orthorhombic cobalt phosphoselenide (CoPSe) (space group Pca2_1), (100) face, 11.0 Å thin film | TM | E_vac − E_CBM: 4.86 eV
hexagonal KSrSb (space group P6_3/mmc), (10-10) face, 10.0 Å thin film | r2SCAN+D3(BJ)-ATM+SOC | E_vac − E_CBM: 3.56 eV
monoclinic LaCoC2 (space group Cc), (010) face, 5.4 Å thin film | AM05 | E_vac − E_CBM: 2.38 eV
monoclinic GeSi5 (space group P2/c), (001) face, hydrogen-terminated film, 12.3 Å thick | sX-LDA | E_vac − E_CBM: 3.92 eV
monoclinic WMoSe2Te2 (space group C2/m), nanosheet, layer count 2 | HSE06+D3 | E_vac − E_CBM: 3.22 eV
tetragonal Ta2VO6 (space group P4_2/mnm), (100) face, 7.1 Å thin film | r²SCAN (remark: not the ground state) | E_vac − E_CBM: 4.61 eV
monoclinic GaAlS2Se (space group Cm), (010) face, 11.2 Å thin film | GGA-PBEsol | E_vac − E_CBM: 4.14 eV
orthorhombic Sn5Ge3O8 (space group Pmm2), nanosheet, number of layers: 1 | TM (remark: doubtful) | E_vac − E_CBM: 3.48 eV
copper indium disulfide (CuInS2), (010)-cut slab, thickness: approx. 8 Å, indexing: ordered cell, substitution: Se for outermost S | GGA-PBEsol | E_vac − E_CBM: 4.39 eV
half-Heusler ScNiSb (space group F-43m), (110) surface, 12.8 Å film | LAK | E_vac − E_CBM: 3.69 eV
barium monoxide (BaO), (10-10)-cut slab, roughly 8 Å in thickness, outermost Ba sites occupied by Sr | rev-vdW-DF2 | E_vac − E_CBM: 2.00 eV
ZnWO4 (space group P21/c), (010) surface, 4.7 Å film | GGA-PBEsol | E_vac − E_CBM: 4.29 eV
monoclinic BaSn2Te3 (space group C2/c), (001) face, 8.7 Å thin film | HSE06 | E_vac − E_CBM: 3.25 eV
monoclinic W2S3Se (space group P2_1/m), nanosheet, number of layers: 1 | HSE06@PBE (remark: doubtful) | E_vac − E_CBM: 3.65 eV
InSiS3 (space group C2/m), sheet, 1 layer | mTASK | E_vac − E_CBM: 3.81 eV
tetragonal gallium orthoniobate (GaNbO4) (space group I4_1md), (110) face, 7.0 Å thin film | r²SCAN | E_vac − E_CBM: 4.72 eV
ilmenite zinc tin trioxide, (11-20) face, 8.0 Å thin film | GGA-PBEsol | E_vac − E_CBM: 5.61 eV
monoclinic Ba2Ir3O8 (space group C2/m), (110) face, 11.1 Å thin film | r²SCAN | E_vac − E_CBM: 3.45 eV
tetragonal gallium(III) antimonide (GaSb) (space group P4_2/mnm), (001) face, 4.3 Å thin film | vdW-DF2 | E_vac − E_CBM: 4.29 eV [expt.: GaSb (zincblende, F-43m): electron affinity = 4.03 eV (300 K)]
AlSiTe (space group R-3m), sheet, 2 layers | r2SCAN+rVV10 | E_vac − E_CBM: 3.42 eV
tetragonal Cs2CuAuCl6 (space group I4/mmm), (100) face, 10.7 Å thin film | GGA-PBEsol | E_vac − E_CBM: 5.26 eV
monoclinic Y4AlCl5 (space group C2/m), (010) face, 7.5 Å thin film | r²SCAN | E_vac − E_CBM: 2.78 eV
LaOH (space group R-3m), (11-20) surface, 8.0 Å film | r²SCAN | E_vac − E_CBM: 1.04 eV
orthorhombic KZrF5 (space group Immm), (001) face, 13.7 Å thin film | GGA-PBEsol | E_vac − E_CBM: 3.43 eV